First-principles data

We ran a learned potential, quasi-harmonic to first order, on a structure that the potential relaxed and DFT didn't on TaMoB2 in Amm2 and found that its thermal expansion along c at 300 K by a learned potential is 4.8 10⁻⁶/K. We ran DFT-r2SCAN on SnInAgS4 in Imma and found that its shear modulus is 24 GPa and its Young's modulus is 64.5 GPa.